Compound; Case; Functional; Remark; Result
fluorinated β-Ga2O3(010), with 11.6 F per nm²; ligand transfer F* + CH3COCl → Cl* + CH3COF, which hands Cl to a top Ga atom (originally bonded to 3 F and 2 O), 1.37 nm² cell; r2SCAN+rVV10; "the saddle covers only part of the step; the surface is metastable, as it has a lower form"; "transition-state Bader charge of the reacting Ga atom 2.03 e; transition-state Bader charge of the reacting F atom -0.71 e; transition-state Bader charge of the reacting C atom 1.31 e; transition-state Bader charge of the reacting Cl atom -0.54 e"
bare GaAs(110); etch step COF2(g) → COF (on 1 As) + F (on 1 Ga) (COF2 breaking its C-F bond), 1.35 nm² cell; r2SCAN+rVV10; "the saddle covers only a later part of the step; charges from the smooth valence density"; "transition-state Bader charge q of the reacting gallium atom 0.83 e; transition-state Bader charge q of the reacting arsenic atom -0.32 e; transition-state Bader charge q of the reacting carbon atom 1.66 e; transition-state Bader charge q of the reacting fluorine atom -0.65 e"
otherwise clean GaP(110); reaction C2H5* + H* → C2H6(g) (recombinative desorption) at two top atoms that face each other across a trough (Ga-C2H5 and P-H), 1.25 nm² cell; r2SCAN+rVV10; charges from the smooth valence density; "transition-state Bader charge of the reacting gallium atom 0.92 e; transition-state Bader charge of the reacting phosphorus atom -0.74 e; transition-state Bader charge of the reacting hydrogen atom 0.16 e; transition-state Bader charge of the reacting carbon atom -0.36 e"
α-cristobalite SiO2(101) with a single-silanol density of 4.9 nm⁻²; "reaction O-GaEt2* + H2O2 → O-GaEt(OOH)* + C2H6 (co-reactant's ligand exchange; following O-H* + GaEt3 → O-GaEt2* + C2H6; the grafted Ga is bonded to one O and one OH of the surface), 1.63 nm² cell"; r2SCAN+rVV10; charges from the smooth valence density; "transition-state Bader charge of the reacting gallium atom 1.57 e; transition-state Bader charge of the reacting carbon atom -0.50 e"
GaN(10-10) with NH2 on every surface Ga and H on every surface N, one per atom; reaction NH2* + N2H4 → NHNH2* + NH3 (surface group's replacement), 0.99 nm² cell; r2SCAN+rVV10; -; "transition-state Bader charge of the reacting Ga atom 1.73 e; transition-state Bader charge of the reacting H atom 0.51 e"